DFT results

At the r²SCAN level, Y2NiRh3Ge4 (space group P-4m2, #115) shows a ρλ along the worst axis of 21.6 ×10⁻¹⁶ Ω m² and a transport spin polarisation of 8 %.
At the r²SCAN level, ScNiIrSi2 (space group I-4m2, #119) shows a ρλ along the worst axis of 22.5 ×10⁻¹⁶ Ω m².
According to r²SCAN, Mg6PdGa (space group I4/mmm, #139) has a ρλ along the worst axis of 16.1 ×10⁻¹⁶ Ω m².
According to r²SCAN, Ti6NiCu (space group I4/mmm, #139) has a ρλ along the worst axis of 25.8 ×10⁻¹⁶ Ω m².
At the r²SCAN level, Sr5LaIn6 (space group Cmmm, #65) shows a ρλ along the worst axis of 22.7 ×10⁻¹⁶ Ω m².
According to r²SCAN, HfTiCu3 (space group P4/nmm, #129) has a ρλ along the worst axis of 64.0 ×10⁻¹⁶ Ω m².
At the r²SCAN level, TiPd6Cu (space group P4/mmm, #123) shows a ρλ along the worst axis of 11.5 ×10⁻¹⁶ Ω m².
According to r²SCAN, ordered RhSn0.25Si0.75 (space group Pm, #6) has a ρλ along the worst axis of 55.8 ×10⁻¹⁶ Ω m².